Computed values

Experimentally, FeF2 (P42/mnm) has a Debye temperature of 298 K.
Q: What does r²SCAN+U give for rutile-type ferrous fluoride?
A: The highest phonon frequency ω_max is 533 cm⁻¹, the maximum ωLO(Γ) is 533 cm⁻¹, the first moment of the normalized phonon density of states is 258 cm⁻¹, the Debye temperature from the mean phonon frequency is 495 K, the largest frequency gap in the phonon band structure is 0 cm⁻¹ and the phonon zero-point energy EZP is 48.0 meV per atom.

Q: What does r²SCAN+rVV10 give for Ca₃Bi₂Te₆ (R-3m)?
A: The highest phonon frequency ω_max is 229 cm⁻¹, the maximum ωLO(Γ) is 229 cm⁻¹, the first moment of the normalized phonon density of states is 107 cm⁻¹, the Debye temperature from the mean phonon frequency is 205 K, the largest frequency gap in the phonon band structure is 0 cm⁻¹ and the phonon zero-point energy EZP is 19.9 meV per atom.

Q: What does r²SCAN+rVV10 give for Ca₄SbNTe (Cmcm) (at 600 K)?
A: The intragranular κ_lat along the a axis (grain size 100 nm) is 1.9 W/(m·K), the b-axis lattice thermal conductivity of a single 100 nm grain is 0.87 W/(m·K) and the κL along c in a single 100 nm grain is 1.9 W/(m·K).

Task: estimate the HSE06 + spin-orbit coupling result for holes in Au2P3 (C2/m).
Answer: absolute Seebeck coefficient S(T = 900 K) at doping level N = 1e+18 cm⁻³ -12 uV/K, absolute Seebeck coefficient S(T = 900 K) at doping level N = 1e+19 cm⁻³ 6 uV/K, absolute Seebeck coefficient S(T = 900 K) at doping level N = 1e+20 cm⁻³ 118 uV/K and absolute Seebeck coefficient S(T = 900 K) at doping level N = 1e+21 cm⁻³ 65 uV/K

Task: estimate the DFT (r2SCAN) result for La3CdAlS7 (P63) (at 600 K).
Answer: phononic part of the thermal conductivity for heat flow along the crystallographic a axis 0.86 W/(m·K), κ_lat (b axis) 0.86 W/(m·K) and κph ∥ c 1.1 W/(m·K)

Task: estimate the r²SCAN+U result for ScZrMoO₆ (P4₂nm).
Answer: root-mean-square displacement of oxygen along the c axis at 298 K 0.072 Å and square root of the mean-square displacement (MSD) of O along an axis normal to c at 298 K 0.081 Å

Task: estimate the HSE06 + spin-orbit coupling result for valence-band holes in ordered Sb₂Se₁.₅S₁.₅ (Pmc2₁).
Answer: absolute Seebeck coefficient S(T = 300 K) at doping level N = 1e+18 cm⁻³ 613 uV/K, absolute Seebeck coefficient S(T = 300 K) at doping level N = 1e+19 cm⁻³ 415 uV/K, absolute Seebeck coefficient S(T = 300 K) at doping level N = 1e+20 cm⁻³ 220 uV/K and absolute Seebeck coefficient S(T = 300 K) at doping level N = 1e+21 cm⁻³ 52 uV/K

Task: estimate the r²SCAN + spin-orbit coupling result for wurtzite-stannite Ag₂HgSnSe₄ (remark: The undoped crystal's own electrons and holes change the coefficient by 10 μV/K or more up to 10¹⁹ per cm³ at 300 K, up to 10²⁰ at 600 K and up to 10²⁰ at 900 K, and the second set's often at heavier doping and lower temperature too. Those values, of which some even have their sign reversed, hang on the gap, and on giving electrons and holes the same relaxation time. r2SCAN usually makes a gap too narrow. HSE06 gives these bands a gap of 0.41 eV).
Answer: Seebeck coefficient along c at zero doping and T = 300 K -89 uV/K, Seebeck coefficient along c at zero doping and T = 600 K -86 uV/K and Seebeck coefficient along c at zero doping and T = 900 K -81 uV/K